Calculated properties

- hexagonal La2O3, -0.75% uniaxial strain along [1-100]: PBEsol frequency of the lowest Γ-point optical mode (negative values denote imaginary frequencies) 103.4 cm-1, average high-frequency dielectric constant 4.885, long-wavelength refractive index n∞ averaged over polarisation directions 2.210; vs experiment: unstrained La2O3 (P-3m1): electronic permittivity = 4 (from refractive index squared), refractive index = 2
- BaPt4Al [F-43m]: r2SCAN frequency of the lowest Γ-point optical mode (negative values denote imaginary frequencies) -88.18 cm-1
- Ti3Ag [Pm-3n], -3% biaxial strain in the (001) plane, other dimensions held: PBEsol frequency of the lowest Γ-point optical mode (negative values denote imaginary frequencies) 127.6 cm-1
- Sn3Ge2Pb [#119]: PBEsol frequency of the lowest Γ-point optical mode (negative values denote imaginary frequencies) 27.13 cm-1
- Fe2NiPd [Cmmm], on the lattice of Fe2PtPd: HSE06 frequency of the lowest Γ-point optical mode (negative values denote imaginary frequencies) 84.36 cm-1
- CdKSbCl6 [#149], -1% biaxial strain in the (0001) plane: optPBE-vdW frequency of the lowest Γ-point optical mode (negative values denote imaginary frequencies) 25.22 cm-1
- Al2In3Sc3N8 [#10], -3% uniaxial strain along [010], other dimensions held: PBEsol frequency of the lowest Γ-point optical mode (negative values denote imaginary frequencies) 128.0 cm-1, average high-frequency dielectric constant 8.339, long-wavelength refractive index n∞ averaged over polarisation directions 2.888
- Zr4RuCu [P4/mmm]: PBEsol frequency of the lowest Γ-point optical mode (negative values denote imaginary frequencies) 75.46 cm-1, ab-plane electron-phonon resistivity at 300 K 17.91 μΩ-cm, phonon-limited resistivity along the c axis at 300 K 49.86 μΩ-cm, e-ph coupling constant 0.332, electron mean free path λ (300 K) 6.974 nm
- ZnHg3SeTe3 [#25], +1.6% biaxial strain in the (001) plane: Stillinger-Weber (force field) frequency of the lowest Γ-point optical mode (negative values denote imaginary frequencies) 39.95 cm-1
- GaPbTlF6 [#143]: PBEsol frequency of the lowest Γ-point optical mode (negative values denote imaginary frequencies) 54.10 cm-1
- CuCo2Al3 [P4/mmm], on the lattice of AgCo2Al3: PBEsol frequency of the lowest Γ-point optical mode (negative values denote imaginary frequencies) 96.45 cm-1
- CuC2N3 [Cmcm], +2% biaxial strain in the (001) plane: r²SCAN+D3(BJ) frequency of the lowest Γ-point optical mode (negative values denote imaginary frequencies) 13.00 cm-1
- AlMn2Ge [#107]: HSE12s frequency of the lowest Γ-point optical mode (negative values denote imaginary frequencies) 117.4 cm-1
- Ag3Rb2FrAs2 [#166], on the lattice of FrRb2Ag3P2: PBEsol frequency of the lowest Γ-point optical mode (negative values denote imaginary frequencies) 46.63 cm-1
- VAlGaInAs4 [#6], +2.4% uniaxial strain along [100], other dimensions held: PBEsol frequency of the lowest Γ-point optical mode (negative values denote imaginary frequencies) 41.43 cm-1
- Cu2TeI6 [#148]: PET-MAD-S 1.6+D3(BJ) (machine-learned potential) frequency of the lowest Γ-point optical mode (negative values denote imaginary frequencies) 35.79 cm-1